First-principles data

the [Co(C2H7NO)(H2O)4]²⁺ complex in water (octahedral, quartet, ligand bound by 1 alcohol OH and 1 amine N, protonated at coordinated alcohol O; ligand, in any protonation state: ethanolamine) was studied in B3LYP-D4/C-PCM with no outer waters, where its bond length d(Co–N) to the amine donor equals 2.117 Å, its bond length from Co to the ligand's alcohol OH equals 2.157 Å, its minimum Co–O(H2O) bond distance equals 2.124 Å and its largest Co–O_w bond distance equals 2.148 Å.
Within PBE0-D3(BJ)//ωB97X-D3(BJ), the gas-phase dissociation CoCp(C2H4)2 → CoCp(C2H4) + C2H4 (remark: not checked against measurements; the double hybrid and the other functionals disagree) is found to have a BDE(0 K) of 0.48 eV.
Within ωB97X-D3(BJ), gaseous Mo(NH2NH)(OH)F4 is found to have a permanent dipole moment of 5.02 D.
the reactant complex of the gas-phase abstraction Ru(Me-amd)2(CO)2 + H → Ru(CH3NC(CH2)NCH3)(Me-amd)(CO)2 + H2 (doublet; Me-amd: N,N'-dimethylacetamidinate) was studied in PW6B95-D3(BJ)//ωB97X-D3(BJ) (remark: not checked against measurements), where its enthalpy relative to the separated reactants at 298 K equals -1.7 kJ mol⁻¹.
Within DD-PBE0, O interstitial in an amorphous In-Ga mixed oxide (In:Ga = 1:1 by moles of metal) (peroxide configuration when the defect charge is 0, one O coordinated by two Ga (1.93, 1.94 Å), the other by Ga (1.98 Å) and In (2.15 Å)) (remark: a learned potential made the glass; not checked against measurements, and a related check on crystals missed; one site in one model; includes a lasting rearrangement of the glass) is found to have a transition level (0/2-) below E_c of 1.73 eV and a transition level (0/2-) above E_v of 2.01 eV.
Within HSE06-D3(BJ)//r2SCAN+rVV10, the reaction O-H* + Mo(NtBu)2(NMe2)2 → O-Mo(NtBu)2(NMe2)* + HNMe2 (Mo(NtBu)2(NMe2)2 = bis(tert-butylimido)bis(dimethylamido)molybdenum) on Cu2O(100) with 5.6×10¹⁴ cm⁻² bridging OH (copper native oxide model) (1.43 nm² surface unit cell) (remark: not checked against measurements) is found to have a ΔE, separated reactants → adsorbed products of -2.05 eV, a reaction energy including product desorption, relative to the separated reactants of -1.76 eV and a desorption energy of the gaseous by-product of 0.29 eV.
the reaction cyclo[CH2CHCHCHCHCH]* → C6H6* + H* on Si-terminated C54-TiSi2(111) was studied in harmonic transition-state theory on r2SCAN+rVV10//rev-vdW-DF2 (remark: the same calculation in rev-vdW-DF2 missed its lab check on barriers), where its log10 of the forward rate coefficient in s⁻¹ at 200 °C equals 8.9, its log10 of the forward rate coefficient in s⁻¹ at 300 °C equals 9.7, its log10 of the forward rate coefficient in s⁻¹ at 400 °C equals 10.3 and its log10 of the backward rate constant in site⁻¹ s⁻¹ at 300 °C and unit coverages equals 2.9.
Within BEEF-vdW on rescaled rev-vdW-DF2 geometries, substitutional Sn on one Si site 2.7 Å below the Si-terminated IrSi(011) surface (indexed with b < a < c) (remark: the same calculation in rev-vdW-DF2 missed its lab check on pure metals; reference state: a whole plane shifted sideways, so it may depend on the slab's size) is found to have an E_segr from a like site at 4.5 Å depth to this site (negative if exothermic) of -0.12 eV.
Within B2GP-PLYP-D3(BJ)//ωB97X-D3(BJ), the gas-phase dissociative electron attachment e⁻ + Ga(tBu)3 → Ga(tBu)2 + tBu⁻ (remark: not checked against measurements) is found to have a thermodynamic energy threshold E_thr at 0 K of 2.71 eV.
The removal of one surface atom as ZnF2(g) on hydroxylated wurtzite ZnO(0001) with 5.6 bridging OH per nm², in which 5.5 OH per nm² have been swapped for F (surface unit cell of 1.08 nm²) was studied in rev-vdW-DF2//r2SCAN+rVV10 (remark: not checked against measurements; an upper bound; the polar slab has an unscreened field), where its E_removal (easiest site found, any ligands from the surface) equals 3.49 eV.
formation of cyclo[C(C)CHCHCHCH]* and H* from cyclo[C(CH)CHCHCHCH]* on the Rh(111) facet was studied in harmonic transition-state theory on optB88-vdW//rev-vdW-DF2 (remark: the same calculation in rev-vdW-DF2 missed its lab check on barriers), where its log10 of the forward rate coefficient in s⁻¹ at 200 °C equals 7.3, its log10 of the forward rate coefficient in s⁻¹ at 300 °C equals 8.4, its log10 of the forward rate coefficient in s⁻¹ at 400 °C equals 9.1 and its log10 of the backward rate constant in site⁻¹ s⁻¹ at 300 °C and unit coverages equals 8.1.
CH3OH* → CH2OH* + H* on the Ni/Si-terminated NiSi(010) surface (lattice parameters b < a < c) was studied in rev-vdW-DF2 (remark: this method missed its lab check), where its activation energy from the adsorbed reactant equals 1.29 eV and its energy of the activated complex relative to the reactant in the gas phase equals 0.43 eV.
Within r2SCAN+rVV10//rev-vdW-DF2, TiCl* → Ti* + Cl* on the N,Ti-terminated (100) face of TiN (remark: the same calculation in rev-vdW-DF2 missed its lab check; the top lies below the separated reactants or products) is found to have an activation energy from the adsorbed reactant of 1.21 eV.
the gas-phase ion-pair formation e⁻ + InHMe2 → InMe2⁺ + H⁻ + e⁻ was studied in B2GP-PLYP-D3(BJ)//ωB97X-D3(BJ) (remark: not checked against measurements), where its thermodynamic energy threshold E_thr at 0 K equals 8.19 eV.
Within BEEF-vdW on rescaled rev-vdW-DF2 geometries, Mg-doped Ir(111) (one substitutional Mg in the topmost layer) (remark: the same calculation in rev-vdW-DF2 missed its lab check on pure metals) is found to have a substitution energy of Mg for Ir relative to bulk Mg and bulk Ir of -1.36 eV and an E_segr from a like site at 4.4 Å depth to this site (negative if exothermic) of -0.88 eV.
B on Te's site in trigonal Te (P3121) was studied in DD-RSH-CAM (remark: this charge state isn't settled), where its distance between B and its nearest neighbor Te in the -1 charge state equals 2.13 Å, its off-center displacement of B (charge state -1) equals 1.15 Å, its distance between B and its nearest neighbor Te in the -3 charge state equals 2.26 Å and its off-center displacement of B (charge state -3) equals 1.10 Å.
Within r2SCAN+rVV10, the reaction Si-O + HCl → Si-Cl + H-O of one molecule with one Si-O bond in a-SiO2 (1 OH per 6 Si, Si36O75H6 supercell) (one typical bond, r = 1.64 Å, θ(Si–O–Si) = 132°, nearest neighbors of attacked Si: 4 O, of leaving O: 2 Si) (remark: barely checked against measurements; the glass is a bond-switching model; probably about 0.2 eV too low, to judge by coupled cluster on molecules; the highest of 2 saddles) is found to have an energy barrier relative to the most stable pre-reaction complex at the bond of 1.90 eV.
The reaction Mg(CF3COO)* + Cl* → Mg vacancy + MgCl(CF3COO)(g) at a top Mg atom (originally bonded to 5 Cl) on MgCl2(10-14) slab (surface unit cell of 1.56 nm²) was studied in ωB97M-V//r2SCAN+rVV10 (remark: not checked against measurements), where its E_des of the etch product equals 3.38 eV.
Within ωB97M-V//PBE0-D3(BJ), the gas-phase reaction Mo2O2Cl8 → 2 MoOCl4 (remark: not checked against measurements) is found to have a ΔH_diss at 298 K of 39.5 kJ mol⁻¹.
Within PBEsol, a perfect crystal of bcc Mo (pulled normal to (310) at 0 K with the lateral lattice held and no shear, in its smallest cell, which allows no slip) (remark: not checked against measurements) is found to have an ideal tensile strength (maximum normal stress) of 42.6 GPa.
An In atom (bonded to 6 O; 3.81 Å from the defect) at interstitial H (charge -1; as H on metal; nearest metals In at 1.8 Å, In at 2.0 Å, Ga at 2.1 Å, In at 2.6 Å and In at 3.5 Å) in amorphous In-Ga-Zn oxide (In:Ga:Zn = 4:2:3) was studied in r2SCAN (remark: such values missed their lab check, which had only other elements; a learned potential made the glass; usually not the lowest form at this charge), where its nuclear quadrupole interaction constant C_Q(¹¹⁵In) equals 97 MHz and its quadrupolar asymmetry equals 0.55.
As on N's site in Si2ON2 (Cmc21) was studied in DD-RSH-CAM (remark: a charge may not be stable; the carriers may be the host's own; the host's gap may be too wide), where its transition level (4+/3+) above E_v equals 0.19 eV and its transition level (4+/3+) below E_c equals 7.92 eV.
The Cu self-interstitial (Cu_i) in Al2Cu (I4/mcm) was studied in RPBE (remark: not checked against measurements), where its effective E_f of the defect in stoichiometric material at 300 °C equals 1.01 eV.
An In atom (with a share of the trapped electrons; neighbours O at 2.15, 2.16, 2.21 and 2.23 Å; nearest metal In at 2.89 Å; 2.04 Å from the defect) at an O vacancy (charge 0; the missing O was bonded to 2 In and 1 Ga; nearest metals In at 1.9 Å, In at 2.0 Å, Ga at 2.9 Å, Zn at 3.9 Å and Zn at 4.0 Å) in a-InGaZnO4 at a low density of 5.53 g/cm³ was studied in HSE06 ΔSCF on r2SCAN geometries (remark: not checked against measurements; a learned potential made the glass), where its In 3d core-level binding energy shift relative to the In average in the defect-free film equals -0.34 eV.
the Σ83 (119)[1-10] symmetric tilt grain boundary in fcc Au was studied in r2SCAN (remark: may include another fault beside the boundary; a lower structure may exist; may depend on the cell's size), where its nearest-neighbor Au-Au distance (shortest) equals 2.78 Å.
Within r2SCAN, a Zn atom (bonded to 5 O; to 4 O without the defect; 2.78 Å from the defect) at interstitial H (charge +1; as a hydroxyl; nearest metals In at 2.5 Å, In at 2.7 Å, In at 2.7 Å, Zn at 2.8 Å and Zn at 2.9 Å) in amorphous In-Zn mixed oxide with a molar In-to-Zn ratio of 1:1 (remark: such values missed their lab check; a learned potential made the glass; includes a lasting rearrangement of the glass) is found to have a ⁶⁷Zn quadrupolar coupling constant C_Q of 22.3 MHz and a quadrupolar asymmetry of 0.81.
the first transition state in the aqueous cleavage of the Si-O bond of Si(OSi(OH)3)(OH)2-OSi(OH)3 (a cluster model of SiO2) by HF2⁻ (3 further explicit waters, etchant at 1 mol/L, associative path; at this point: Si-F forms and H transfer) was studied in B3LYP-D4/C-PCM, where its Si–O distance to the leaving group equals 1.649 Å, its imag. freq. (abs. value) equals 168 1/cm, its Si-F distance (forming bond) equals 2.068 Å and its angle between the forming bond and the leaving-group bond equals 86 °.
gaseous HfCl(OMe)3 (name: chlorotrimethoxohafnium) was studied in r2SCAN-D4//ωB97X-D3(BJ) (remark: not checked against measurements), where its vertical IE equals 9.14 eV and its adiabatic ionization energy (AIE) equals 9.24 eV.
Within RPBE, Cu self-diffusion along the Σ19 (331)[1-10] symmetric tilt grain boundary in fcc Cu (remark: the same calculation in r2SCAN missed its lab check) is found to have an energy required to form a Cu vacancy of 0.73 eV and a self-interstitial formation energy in Cu of 0.70 eV.
Within B2GP-PLYP-D3(BJ)//ωB97X-D3(BJ), gaseous ZrCp(OH)2 (name: (cyclopentadienyl)dihydroxozirconium) (remark: not checked against measurements) is found to have a vertical IE of 5.96 eV and an adiabatic ionization energy (AIE) of 5.91 eV.
Within ωB97M-V/SMD//B3LYP-D4 with 12 explicit outer waters, the water-solvated [SeO2(OH)2] complex (singlet with a tetrahedral ligand arrangement) (remark: a structure keeps a stray imaginary mode; a species often fell apart among outer waters) is found to have a net IAO charge on the outer-sphere waters of 0.28 e.
Within HSE06 (partly with r2SCAN force constants) + T-matrix and Boltzmann transport, Ta on Si's site in 3C-SiC (F-43m) (charge +1, no free-carrier scattering, 1e20 defects/cm³, 300 K, relaxation-time approximation) (remark: the same calculation in r2SCAN missed its lab check on dopants that give free carriers; the defect's scattering is probably a little low; from a small supercell, whose images affect the defect strongly) is found to have a vibrational frequency below which modes carry 50% of the phonon heat flux of 6.1 THz and a phonon MFP at 50% thermal conductivity accumulation of 96 nm.